Crystal	Space group	Functional	Valence band effective density of states N_v at room temperature [cm^-3]	VB1–VB2 splitting in the spin channel of the VBM [eV]	Energy offset to the valence-band maximum of the other spin channel [eV]
Ce₂LaLi₃S₆	C2/m, #12	r2SCAN meta-GGA	1.3e+21	0.00	1.92
NH4YbP2O7	P21/c	r2SCAN meta-GGA	7.6e+20	0.00	0.36
NiAgF₃	R-3, #148	r2SCAN+U	4e+20	0.00	0.18
GaUCl5	C2/c	r2SCAN+U	6.9e+19	0.02	0.42